[r²SCAN+rVV10] rubidium pentafluoroaluminate in P4/mmm, #123: formation enthalpy = -3.55 eV/atom
[r2SCAN] Ce₂Co₂In in P4/mbm, #127: total magnetic moment per atom = 0.00 Bohr magnetons per atom
[PBE] DyPtAuIn in P4₂/mmc, #131: B0 = 107 GPa
[r2SCAN] Li2Pt in P6/mmm: density = 8.68 g cm⁻³, decomposition energy (negative if stable) = -53 meV/atom, cohesive energy = 3.50 eV/atom, DOS at EF = 0.22 per eV per atom
[r2SCAN] tin in Pmma, #51: formation enthalpy = 0.08 eV/atom [expt.: Sn (grey tin, Fd-3m): formation enthalpy -2.09 kJ/mol (298 K, relative to white tin)]
[r²SCAN+U+rVV10] NaMn(OH)4 in P-1: density = 2.71 g cm⁻³, decomposition energy (negative if stable) = 15 meV/atom
[r²SCAN+rVV10] Be₂As₂O₇ in Pm, #6: volume = 11.5 A^3/atom
[HSEsol] CaAg₄SnTe₄ in P2/m, #10: calculated band-gap energy = 0.96 eV
[r²SCAN+U] CoFe₃Al₂O₈ in C222₁, #20: total magnetic moment per atom = 0.21 Bohr magnetons per atom
[r2SCAN] TaVC₂ in R-3m, #166: density = 10.48 g cm⁻³, decomposition energy (negative if stable) = 62 meV/atom, DOS at EF = 0.35 per eV per atom
[r2SCAN] Cs₃AgTe₂ in R-3c, #167: density = 3.93 g cm⁻³, cohesive energy = 2.58 eV/atom
[r2SCAN] Ta₂NiSi₂ in C2/m, #12: total magnetic moment per atom = 0.00 Bohr magnetons per atom
[r2SCAN] Ag₃NiSbO₅ in C2/m, #12 (remark: the magnetic order is undecided): total magnetic moment per atom = 0.20 Bohr magnetons per atom
[r2SCAN] Ag₂CuO₂ in Immm, #71: total magnetic moment per atom = 0.00 Bohr magnetons per atom
[r²SCANh] Pb₂IClF₂ in P4mm, #99: formation enthalpy = -1.85 eV/atom
[r²SCAN+D4] Ge₂HS₄Cl in P1, #1: total magnetic moment per atom = 0.00 Bohr magnetons per atom